Simulation summary

[PBE] AlSc₆YN₈ (C2/m, No. 12): shortest distance from Sc to its first shell of neighbours = 2.176 Å, longest distance from Sc to its first shell of neighbours = 2.314 Å
[PBEsol] ScNa₃F₆ (P2₁/c, No. 14): shortest distance from Sc to its first shell of neighbours = 2.007 Å, longest distance from Sc to its first shell of neighbours = 2.023 Å
[PBEsol] ordered ScAl₀.₅Ga₀.₅O₃ (Cm, No. 8): shortest distance from Sc to its first shell of neighbours = 1.955 Å, longest distance from Sc to its first shell of neighbours = 2.232 Å
[PBE] ordered Sc₀.₅In₀.₂₅Al₀.₂₅N (P2/m, No. 10): shortest distance from Sc to its first shell of neighbours = 2.191 Å, longest distance from Sc to its first shell of neighbours = 2.318 Å